1. (0001)-cut slab of B4 (wurtzite, P63mc) ZnO with 7 cationic layers and vacuum on both sides, 2×2 cell, 2 OH⁻ on the positive face and 2 H⁺ on the negative face, 1 Mg substituting Zn per 36 Å² cell, dopants in the outermost cation layer of the positive face: r²SCAN+rVV10 (remark: not checked against measurements) mean doping-induced bond-vector change in cation layer 7 from the positive polar face 0.00 angstrom